{"formula": "cyclo[C(CH(CH₂)₂)CCHC(CH₃)(O)CCH]* → cyclo[C(CH(CH)(CH₂))CCHC(CH₃)(O)CCH]* + H* on Ru(101̄5)", "xc": "rev-vdW-DF2", "remark": "not checked against measurements", "reaction energy at infinite separation of the adsorbed species [eV]": -0.39}